Compound & Symmetry & System & Method & Remark & Result & measured \\
\hline
PdTe2 & P-3m1 & (10-10) surface, 10.5 Å film & LDA & - & workfunction 5.11 eV & - \\
orthorhombic KMgP & Cmme, No. 67 & neutral interstitial H atom ($\mathrm{H_{i}}$), biaxial ε$_∥$ = -4.5%, (110) plane in the ordered lattice's basis, cell size 24 atoms & AM05 & - & maximum atom-resolved spin moment 0.214 μ_B & - \\
rhombohedral ordered Sn$_{0.5}$Ge$_{0.5}$Se$_{0.5}$Te$_{0.5}$ & R3m, No. 160 & (11$\bar{2}$0) slab, thickness t = 6.3 Å & PBEsol & - & calculated minimum vertical band gap 0.549 eV & - \\
GeSi3 & P3m1 & neutral Ge vacancy (site 1 of 3), 48-atom cell, Si-rich & AM05 & doubtful: it includes the strain energy of another functional's geometry & energy of formation 3.34 eV & - \\
rock-salt YSb & Fm-3m & (001) surface, 15.5 Å film & PBE & - & mean NN distance 3.061 angstrom; vertical distance between the film's topmost and bottommost nuclei 12.65 angstrom; smallest interatomic separation 3.000 angstrom & - \\
rhombohedral ordered AlIn$_{0.5}$Ga$_{0.5}$O$_3$ & R3, No. 146 & - & PBEsol & - & aggregate shear-wave velocity V$_S$ 4.363 km s⁻¹; Debye temperature from elastic constants 678.0 K & - \\
rhombohedral ordered PdSe$_{1.25}$S$_{0.75}$ & R3, No. 146 & - & PET-OMAD-S (machine-learned potential) & - & G$_{VRH}$ 18.36 GPa; E$_{Hill}$ 51.70 GPa; highest zone-center phonon frequency of the computed cell 293.1 cm^-1; Poisson's ratio from the Hill-averaged bulk and shear moduli 0.408; longitudinal wave speed c$_L$ in a polycrystal 4.144 km s⁻¹; aggregate shear-wave velocity V$_S$ 1.632 km s⁻¹ & - \\
rhombohedral ordered Cd$_{0.4}$Zn$_{0.6}$S$_{0.6}$Se$_{0.4}$ & R3m, No. 160 & - & LDA & - & lowest optical phonon frequency at Γ (imaginary shown as negative) 31.38 cm^-1 & - \\
RhPtO4 & Cmmm & - & PBE & - & D(E) averaged from about 0.4 eV below to about 0.4 eV above E$_F$ 0.599 states/eV per atom & - \\
monoclinic Ti$_3$CN$_2$ & C2/m, No. 12 & (100) slab, thickness t = 13.5 Å & PBEsol & - & surface formation energy 3.54 J/m2 & - \\
cadmoselite (cadmium(II) selenide) & - & - & PBEsol+D3(BJ) & - & calculated bandgap energy 0.54 eV & band gap 1.8 eV (0 K) \\
Al6PSb2As3 & Pm & - & PBEsol & - & hole eff. mass (directional harmonic avg.) 0.226 m_e; ΔH$_{mix}$ relative to Al$_6$PAs$_5$ (Pm) and Al$_6$PSb$_5$ (Pm) 27.44 meV/atom & - \\